Computed values

Nb$_{6}$PbGe (space group P$\bar{6}$m2)
functional: SevenNet-0 (machine-learned potential)
E$_{form}$: 0.02 eV/atom

TiNb$_{2}$Si$_{6}$ (space group C222)
functional: PBEsol
E$_{form}$: -0.68 eV/atom

In$_{3}$Ga$_{2}$AlP$_{6}$ (space group Cm)
functional: r²SCAN
E$_{form}$: -0.45 eV/atom

CsMnCl$_{3}$ (space group R3m)
functional: r²SCAN
remark: doubtful: it includes the strain energy of another functional's geometry
E$_{form}$: -1.94 eV/atom
experimental value: CsMnCl3 (CsMnCl3-I, rhombohedral, R-3m): formation enthalpy -228.8 kcal/mol, or -1.984 eV/atom (298 K, solution calorimetry)

Ni$_{2}$Pd (space group P$\bar{3}$m1)
functional: PBEsol
remark: doubtful
E$_{form}$: 0.08 eV/atom

Ga$_{5}$P$_{4}$As (space group R3m)
functional: AM05
E$_{form}$: -0.39 eV/atom

6H-SiC (space group P63mc), started as P63mc (form 2)
functional: PBE
remark: doubtful: it includes the strain energy of another functional's geometry
E$_{form}$: -0.25 eV/atom
experimental value: formation enthalpy -65.2 kJ/mol (6H, 298 K)

TaW$_{4}$N$_{5}$ (space group P$\bar{6}$m2)
functional: PET-OMat-S (machine-learned potential)
E$_{form}$: -0.40 eV/atom

Al$_{3}$NPAs (space group P3m1)
functional: LDA
remark: doubtful: it includes the strain energy of another functional's geometry
E$_{form}$: -0.57 eV/atom

BaSrZr$_{2}$O$_{6}$ (space group Pmm2)
functional: PBE
E$_{form}$: -3.40 eV/atom

Mn$_{2}$Fe$_{3}$Ni$_{5}$ (space group P2/m)
functional: MACE-MPA-0 (machine-learned potential)
E$_{form}$: -0.04 eV/atom

ScGaN$_{2}$ (space group R$\bar{3}$m)
functional: PBE
E$_{form}$: -0.92 eV/atom